Computed values

At the DFT-r2SCAN level, an O atom (of a hydroxyl; neighbours Ga at 1.86 Å (which has 5 O), In at 2.17 Å (6 O); H at 1.035 Å; 1.03 Å from the defect) at interstitial H (charge +1; as a hydroxyl; nearest metals Ga at 2.3 Å, Zn at 2.6 Å, In at 2.8 Å, In at 2.9 Å and In at 3.0 Å) in amorphous InGaZnO4 (remark: not checked against measurements; a learned potential made the glass; includes a lasting rearrangement of the glass; without the cell's charged background, about 0.2 eV higher per unit of positive charge; with the core hole its sign may differ) shows an initial-state O 1s binding-energy shift (relative to its element's mean in the defect-free film) of 0.04 eV and an initial-state O 1s binding-energy shift (relative to the same atom without the defect) of 0.31 eV.